According to HSE06 ΔSCF on r2SCAN+rVV10 geometries, a surface Hf atom (bonded to 6 O; 0.9 Å below the adsorbate-free surface's top heavy atom) beside reacted SiH3(NiPr2) (split into C6H16NSi (on Hf and O) and H (on Hf)) on bare monoclinic HfO2(001) (coverage 0.95 per nm²) (remark: its lab check passed, but had no case like this; the surface is metastable, as it has a lower form; its calibration, in a metal, may not carry over; other products may be lower; less sure for a transition metal in a compound) has an EB(Hf 4f7/2) (adsorbate-free surface E_vac = 0, calibrated to one experimental line) of 22.06 eV.